{"compound": "clean Cu(111)", "system": "reaction SiH2(NEt2)2 → C8H21N2Si* + H* (by C-H scission; SiH2(NEt2)2 = bis(diethylamino)silane) at a full inhibitor layer of aniline (bound by aniline → C6H6N* + ½ H2; 5.4 per nm²), A = 1.48 nm², P = 10 Pa", "method": "transition-state theory on r2SCAN+rVV10", "remark": "not checked against measurements; a surface atom is drawn up, over an unknown barrier; from a constrained structure, not a true saddle; with estimated vibrations", "activation energy for reaction out of the adsorbed state from the Arrhenius equation at 250 °C [eV]": 2.70, "log10 of the attempt frequency for reaction from the adsorbed state in s⁻¹ at 250 °C": 12.2, "base-10 logarithm of the unimolecular rate constant from the adsorbed state in s⁻¹ at 250 °C": -13.7, "decadic logarithm of the reaction probability per incident molecule at 250 °C": -28.6}
{"compound": "SiO2(101) (α-cristobalite, 4.9 Si-H/nm²)", "system": "reaction Si-H* + HfCp(NMe2)3 → Si-NMe2* + HfH(C5H5)(NMe2)2 (HfCp(NMe2)3 = (cyclopentadienyl)tris(dimethylamido)hafnium), A = 1.63 nm², P = 10 Pa", "method": "transition-state theory on rev-vdW-DF2//r2SCAN+rVV10", "remark": "this method missed its lab check on sticking probabilities", "activation energy for reaction out of the adsorbed state from the Arrhenius equation at 250 °C [eV]": 0.84, "base-10 logarithm of the unimolecular rate constant from the adsorbed state in s⁻¹ at 250 °C": 2.5, "log10 of the back-reaction rate constant in s⁻¹ at 250 °C": 11.3, "decadic logarithm of the reaction probability per incident molecule at 250 °C": -12.1}
{"compound": "clean W(110)", "system": "reaction LaCp3 → C15H14La* + H* (by C-H scission; LaCp3 = tris(cyclopentadienyl)lanthanum) at a full inhibitor layer of aniline (bound by aniline → C6H6N* + ½ H2; 2.7 per nm²), A = 1.48 nm², P = 10 Pa", "method": "transition-state theory on rev-vdW-DF2//r2SCAN+rVV10", "remark": "not checked against measurements; an unconfirmed saddle; the inhibitors move aside, over an unknown barrier; with estimated vibrations", "activation energy for reaction out of the adsorbed state from the Arrhenius equation at 250 °C [eV]": 1.30, "base-10 logarithm of the unimolecular rate constant from the adsorbed state in s⁻¹ at 250 °C": 0.6, "log10 of the back-reaction rate constant in s⁻¹ at 250 °C": 6.2, "decadic logarithm of the reaction probability per incident molecule at 250 °C": -8.0}
{"compound": "clean Ru(0001)", "system": "reaction Ru(PhEt)(Et-chd) → Ru(PhEt)* + Et-chd* (Ru(PhEt)(Et-chd) = (1-ethyl-1,4-cyclohexadiene)(ethylbenzene)ruthenium) at a full inhibitor layer of (dimethylamino)trimethylsilane (bound by SiMe3(NMe2) → SiC5H14N* + ½ H2; 1.9 per nm²), A = 1.57 nm², P = 10 Pa", "method": "transition-state theory on r2SCAN+rVV10", "remark": "not checked against measurements; from a constrained structure, not a true saddle; the inhibitors move aside, over an unknown barrier; with estimated vibrations", "activation energy for reaction out of the adsorbed state from the Arrhenius equation at 250 °C [eV]": 2.68, "base-10 logarithm of the unimolecular rate constant from the adsorbed state in s⁻¹ at 250 °C": -10.8}
{"compound": "a-HfO2 (6.7 OH/nm²)", "system": "reaction O-H* + ZnEt2 → O-ZnEt* + C2H6 (ZnEt2 = diethylzinc) at a full inhibitor layer of butanethiol (bound by BuSH + OH* → C4H9S* + H2O; 3.3 per nm²), A = 1.19 nm², P = 10 Pa", "method": "transition-state theory on HSE06-D3(BJ)//r2SCAN+rVV10", "remark": "not checked against measurements; one patch of a glass that a learned potential made; with estimated vibrations", "activation energy for reaction out of the adsorbed state from the Arrhenius equation at 250 °C [eV]": 0.45, "base-10 logarithm of the unimolecular rate constant from the adsorbed state in s⁻¹ at 250 °C": 8.8, "log10 of the back-reaction rate constant in s⁻¹ at 250 °C": -0.4, "decadic logarithm of the reaction probability per incident molecule at 250 °C": -3.1}
{"compound": "TiN(111) with the next layer's N sites all occupied by O, H on one in three O, and the product of WF6 reacting at O-H* to give O-WF5* and HF", "system": "reaction WF5* + H2 → WHF4* + HF, A = 0.93 nm², P = 10 Pa", "method": "transition-state theory on optB88-vdW//r2SCAN+rVV10", "remark": "not checked against measurements", "activation energy for reaction out of the adsorbed state from the Arrhenius equation at 250 °C [eV]": 1.98, "base-10 logarithm of the unimolecular rate constant from the adsorbed state in s⁻¹ at 250 °C": -9.3, "log10 of the back-reaction rate constant in s⁻¹ at 250 °C": 5.9, "decadic logarithm of the reaction probability per incident molecule at 250 °C": -21.3}